With r2SCAN, we obtain for cesium magnesium indium fluoride (CsMgInF6) (#74) an absolute value of eQV_zz/h at the magnesium nucleus of 7.44 MHz, a frequency of the uppermost Mg NQR line of 2.23 MHz, an indium electric field gradient (Vzz) of 7.33 ×10²¹ V/m², an asymmetry parameter η of the In EFG tensor of 0.71, an absolute value of eQV_zz/h at the indium nucleus of 137 MHz and a frequency of the uppermost In NQR line of 21.9 MHz.
With r2SCAN+rVV10, we obtain for Rb2SnI2Cl2 (#139) an absolute value of eQV_zz/h at the chlorine nucleus of 18.6 MHz and a frequency of the uppermost Cl NQR line of 9.41 MHz.
With r2SCAN, we obtain for hafnium chromium boride (Hf2CrB2) (#127) an absolute value of eQV_zz/h at the chromium nucleus of 17.0 MHz, a frequency of the uppermost Cr NQR line of 8.51 MHz, a boron electric field gradient (Vzz) of 0.10 ×10²¹ V/m², an asymmetry parameter η of the B EFG tensor of 0.89, an absolute value of eQV_zz/h at the boron nucleus of 0.098 MHz and a frequency of the uppermost B NQR line of 0.055 MHz.
Calculations on CrI2Br (#12) with r2SCAN+U+rVV10 yield an absolute value of eQV_zz/h at the iodine nucleus of 736 MHz, a frequency of the uppermost I NQR line of 218 MHz, a bromine electric field gradient (Vzz) of -26.0 ×10²¹ V/m², an asymmetry parameter η of the Br EFG tensor of 0.32, an absolute value of eQV_zz/h at the bromine nucleus of 194 MHz and a frequency of the uppermost Br NQR line of 98.8 MHz.
With r2SCAN, we obtain for η-Ti3NiAl2O an absolute value of eQV_zz/h at the nickel nucleus of 9.93 MHz, a frequency of the uppermost Ni NQR line of 4.97 MHz, an aluminum electric field gradient (Vzz) of -0.09 ×10²¹ V/m², an asymmetry parameter η of the Al EFG tensor of 0.00, an absolute value of eQV_zz/h at the aluminum nucleus of 0.337 MHz and a frequency of the uppermost Al NQR line of 0.101 MHz.
Calculations on KTcBrCl6 (#5) with r2SCAN+rVV10 yield an absolute value of eQV_zz/h at the technetium nucleus of 25.1 MHz, a frequency of the uppermost Tc NQR line of 4.19 MHz, a bromine electric field gradient (Vzz) of 129 ×10²¹ V/m², an asymmetry parameter η of the Br EFG tensor of 0.02, an absolute value of eQV_zz/h at the bromine nucleus of 965 MHz and a frequency of the uppermost Br NQR line of 482 MHz.
Calculations on ruthenium gallium germanide (Ru3GaGe2) (#123) with r2SCAN yield an absolute value of eQV_zz/h at the germanium nucleus of 1.30 MHz and a frequency of the uppermost Ge NQR line of 0.217 MHz.
Calculations on calcium gold germanide (Ca2Au7Ge2) (#12) with r2SCAN yield an absolute value of eQV_zz/h at the germanium nucleus of 11.0 MHz and a frequency of the uppermost Ge NQR line of 1.80 MHz.
Calculations on Sr2Ni2In intermetallic (#71) with r2SCAN yield an absolute value of eQV_zz/h at the nickel nucleus of 2.78 MHz, a frequency of the uppermost Ni NQR line of 1.45 MHz, an indium electric field gradient (Vzz) of 5.55 ×10²¹ V/m², an asymmetry parameter η of the In EFG tensor of 0.70, an absolute value of eQV_zz/h at the indium nucleus of 104 MHz and a frequency of the uppermost In NQR line of 16.6 MHz.
With r2SCAN, we obtain for TiNiIn5 intermetallic (#123) an absolute value of eQV_zz/h at the nickel nucleus of 1.06 MHz and a frequency of the uppermost Ni NQR line of 0.528 MHz.
Calculations on calcium lanthanum nitride (CaLa4N4) (#87) with r2SCAN yield an absolute value of eQV_zz/h at the lanthanum nucleus of 72.5 MHz, a frequency of the uppermost La NQR line of 15.5 MHz, a nitrogen electric field gradient (Vzz) of -1.67 ×10²¹ V/m², an asymmetry parameter η of the N EFG tensor of 0.88, an absolute value of eQV_zz/h at the nitrogen nucleus of 0.824 MHz and a frequency of the uppermost N NQR line of 0.800 MHz.
Calculations on TaNbZn intermetallic (#67) with r2SCAN yield an absolute value of eQV_zz/h at the niobium nucleus of 33.9 MHz, a frequency of the uppermost Nb NQR line of 5.41 MHz, a zinc electric field gradient (Vzz) of -3.65 ×10²¹ V/m², an asymmetry parameter η of the Zn EFG tensor of 0.23, an absolute value of eQV_zz/h at the zinc nucleus of 10.8 MHz and a frequency of the uppermost Zn NQR line of 3.20 MHz.
Calculations on CaRu2C2 (Fddd) with r2SCAN yield an absolute value of eQV_zz/h at the ruthenium nucleus of 66.8 MHz, a frequency of the uppermost Ru NQR line of 20.0 MHz, a carbon electric field gradient (Vzz) of -2.00 ×10²¹ V/m² and an asymmetry parameter η of the C EFG tensor of 0.67.
Calculations on cesium manganese tin bromide (Cs2MnSnBr6) (#225) with r2SCAN+U+rVV10 yield an absolute value of eQV_zz/h at the bromine nucleus of 164 MHz and a frequency of the uppermost Br NQR line of 82.0 MHz.
Calculations on Ba2Ag4Zn3Al intermetallic (#115) with r2SCAN yield an absolute value of eQV_zz/h at the aluminum nucleus of 2.11 MHz and a frequency of the uppermost Al NQR line of 0.633 MHz.
With r2SCAN, we obtain for HfTiAl6 intermetallic (#123) an absolute value of eQV_zz/h at the titanium nucleus of 0.426 MHz and a frequency of the uppermost Ti NQR line of 0.091 MHz.
Calculations on scandium magnesium carbide (Sc2MgC) (#194) with r2SCAN yield an absolute value of eQV_zz/h at the magnesium nucleus of 5.76 MHz, a frequency of the uppermost Mg NQR line of 1.73 MHz, a carbon electric field gradient (Vzz) of 0.59 ×10²¹ V/m² and an asymmetry parameter η of the C EFG tensor of 0.00.
Calculations on BaNbS3 (P63/mmc) with r2SCAN yield an absolute value of eQV_zz/h at the niobium nucleus of 101 MHz, a frequency of the uppermost Nb NQR line of 16.8 MHz, a sulfur electric field gradient (Vzz) of 0.50 ×10²¹ V/m², an asymmetry parameter η of the S EFG tensor of 0.29, an absolute value of eQV_zz/h at the sulfur nucleus of 0.840 MHz and a frequency of the uppermost S NQR line of 0.426 MHz.
Calculations on gallium zirconium bromide (GaZrBr5) (#15) with r2SCAN+rVV10 yield an absolute value of eQV_zz/h at the zirconium nucleus of 47.5 MHz and a frequency of the uppermost Zr NQR line of 14.2 MHz.
With r2SCAN, we obtain for RbNaGeF6 (#149) an absolute value of eQV_zz/h at the sodium nucleus of 2.38 MHz, a frequency of the uppermost Na NQR line of 1.19 MHz, a germanium electric field gradient (Vzz) of 0.33 ×10²¹ V/m², an asymmetry parameter η of the Ge EFG tensor of 0.00, an absolute value of eQV_zz/h at the germanium nucleus of 1.57 MHz and a frequency of the uppermost Ge NQR line of 0.261 MHz.
Calculations on TiV6Mo2 intermetallic (#12) with r2SCAN yield an absolute value of eQV_zz/h at the molybdenum nucleus of 0.955 MHz and a frequency of the uppermost Mo NQR line of 0.259 MHz.
Calculations on BaSrCu10 (Pmmm) with r2SCAN yield an absolute value of eQV_zz/h at the strontium nucleus of 56.0 MHz and a frequency of the uppermost Sr NQR line of 9.33 MHz.
Calculations on BaIr2Zn (R-3m) with r2SCAN yield an absolute value of eQV_zz/h at the zinc nucleus of 35.2 MHz and a frequency of the uppermost Zn NQR line of 10.6 MHz.
With r2SCAN+rVV10, we obtain for LaSAt (#166) an absolute value of eQV_zz/h at the sulfur nucleus of 1.21 MHz, a frequency of the uppermost S NQR line of 0.607 MHz, an astatine electric field gradient (Vzz) of 3.16 ×10²¹ V/m² and an asymmetry parameter η of the At EFG tensor of 0.00.
With r2SCAN, we obtain for banalsite (Na2BaAl4Si4O16) (#45) an absolute value of eQV_zz/h at the barium nucleus of 34.6 MHz and a frequency of the uppermost Ba NQR line of 17.4 MHz.
With r2SCAN, we obtain for chromium zinc gallium carbide (Cr4ZnGaC2) (#187) an absolute value of eQV_zz/h at the gallium nucleus of 61.9 MHz, a frequency of the uppermost Ga NQR line of 31.0 MHz, a carbon electric field gradient (Vzz) of 0.05 ×10²¹ V/m² and an asymmetry parameter η of the C EFG tensor of 0.00.
Calculations on MnH2CPO6 (#12) with r2SCAN+U yield an absolute value of eQV_zz/h at the hydrogen nucleus of 0.204 MHz, a frequency of the uppermost H NQR line of 0.158 MHz, a carbon electric field gradient (Vzz) of 3.73 ×10²¹ V/m², an asymmetry parameter η of the C EFG tensor of 0.33, a phosphorus electric field gradient (Vzz) of -2.58 ×10²¹ V/m² and an asymmetry parameter η of the P EFG tensor of 0.49.
With r2SCAN, we obtain for lanthanum cobalt zirconium nitride (LaCoZr2N4) (#63) an absolute value of eQV_zz/h at the cobalt nucleus of 53.1 MHz, a frequency of the uppermost Co NQR line of 11.3 MHz, a zirconium electric field gradient (Vzz) of -3.26 ×10²¹ V/m², an asymmetry parameter η of the Zr EFG tensor of 0.91, an absolute value of eQV_zz/h at the zirconium nucleus of 13.9 MHz and a frequency of the uppermost Zr NQR line of 3.72 MHz.
With r2SCAN, we obtain for RbK2IF8 (#119) an absolute value of eQV_zz/h at the iodine nucleus of 3.47 MHz, a frequency of the uppermost I NQR line of 1.04 MHz, a fluorine electric field gradient (Vzz) of 14.0 ×10²¹ V/m² and an asymmetry parameter η of the F EFG tensor of 0.04.
Calculations on Ca2ZnSbP (P21/m) with r2SCAN+rVV10 yield an absolute value of eQV_zz/h at the antimony nucleus of 53.5 MHz, a frequency of the uppermost Sb NQR line of 14.6 MHz, a phosphorus electric field gradient (Vzz) of 3.53 ×10²¹ V/m² and an asymmetry parameter η of the P EFG tensor of 0.70.
Calculations on HfTaMoO6 (P-31c) with r2SCAN+U yield an absolute value of eQV_zz/h at the tantalum nucleus of 1099 MHz, a frequency of the uppermost Ta NQR line of 235 MHz, a molybdenum electric field gradient (Vzz) of 1.09 ×10²¹ V/m², an asymmetry parameter η of the Mo EFG tensor of 0.00, an absolute value of eQV_zz/h at the molybdenum nucleus of 0.579 MHz and a frequency of the uppermost Mo NQR line of 0.174 MHz.
With r2SCAN+U, we obtain for LiCoPO4 (#15) an absolute value of eQV_zz/h at the cobalt nucleus of 84.8 MHz, a frequency of the uppermost Co NQR line of 16.2 MHz, a phosphorus electric field gradient (Vzz) of -1.16 ×10²¹ V/m² and an asymmetry parameter η of the P EFG tensor of 0.94.